DFT results

CaMgMo2O8 (space group P422); hybrid DFT (HSE06); calculated E$_{g}$ 4.16 eV
NaKO (space group #156); hybrid DFT (HSE06); calculated E$_{g}$ 2.57 eV
Mg$_{3}$Ca$_{2}$SrO$_{6}$ (space group #12); hybrid DFT (HSE06); calculated E$_{g}$ 5.47 eV
ZnMg$_{4}$Ca$_{2}$, slab cut parallel to the (0001) plane, about 15 Å thick, orientation given in the ordered crystal's axes, with cadmium in place of the outermost magnesium; hybrid DFT (HSE06); calculated E$_{g}$ 0.00 eV
BiYO$_{2}$I$_{2}$ (space group #99), 2D form, 3L; HSE06+D3; calculated E$_{g}$ 1.90 eV
Hf$_{4}$Te$_{3}$SH$_{4}$Br$_{4}$ (space group #160); r2SCAN+rVV10; calculated E$_{g}$ 1.81 eV
Ti3Ir2CuGaAl2 (space group Amm2); DFT (r2SCAN); calculated E$_{g}$ 0.00 eV
AuRb$_{3}$K$_{2}$O$_{2}$Te (space group #25); DFT (PBEsol); calculated E$_{g}$ 1.31 eV
Zr$_{3}$Sc$_{2}$N$_{4}$ (space group #164), (10$\bar{1}$0) face, 5.6 Å slab; hybrid DFT (HSE06); calculated E$_{g}$ 0.00 eV
PtRh$_{2}$Ru (space group #139), (100) face, 3.8 Å slab; hybrid DFT (HSE06); calculated E$_{g}$ 0.00 eV
lanthanum silver aluminum germanide (LaAgAl$_{4}$Ge$_{2}$) (space group No. 166), (10$\bar{1}$0) facet, 4.9 Å slab; HISS; calculated E$_{g}$ 0.00 eV
ScLuLi$_{4}$K$_{2}$Sb$_{4}$ (space group #12); DFT (PBEsol); calculated E$_{g}$ 0.31 eV
SnFeRuZr (space group #215); AM05; calculated E$_{g}$ 0.00 eV
MgCd2HgTe4 (space group P3m1); N12-SX; calculated E$_{g}$ 1.08 eV
GaIrZr$_{4}$ (space group #97), (100) face, 13.2 Å slab; hybrid DFT (HSE06); calculated E$_{g}$ 0.00 eV
Zr2AgAl2 (space group P4/mbm), (100) surface, 16.6 Å film; HISS; calculated E$_{g}$ 0.00 eV
CuCo$_{3}$Ru (space group #160), (11$\bar{2}$0) face, 3.8 Å slab; DFT (PBEsol); calculated E$_{g}$ 0.00 eV
AlAu$_{4}$Y$_{5}$ (space group #123), (110) face, 10.1 Å slab; DFT-LDA; calculated E$_{g}$ 0.00 eV
TlHgRbCl$_{6}$ (space group #149), (11$\bar{2}$0) face, 3.4 Å slab; DFT (r2SCAN); calculated E$_{g}$ 3.17 eV
Bi$_{2}$ZrHf$_{3}$As$_{2}$ (space group #156), (11$\bar{2}$0) face, 3.9 Å slab; hybrid DFT (HSE06); calculated E$_{g}$ 0.00 eV
Ni$_{3}$La$_{2}$ (space group #64), (110) face, 8.8 Å slab; vdW-DF; calculated E$_{g}$ 0.00 eV
ZnRu$_{6}$V$_{5}$ (space group #65), (010) face, 18.9 Å slab; HISS; calculated E$_{g}$ 0.00 eV
L12 Pt3Sn (space group Pm-3m), (311) surface, 7.2 Å film; hybrid DFT (HSE06); calculated E$_{g}$ 0.00 eV
Mo$_{3}$RbSe$_{3}$ (space group #176), (0001) face, 8.9 Å slab; DFT-LDA; calculated E$_{g}$ 0.34 eV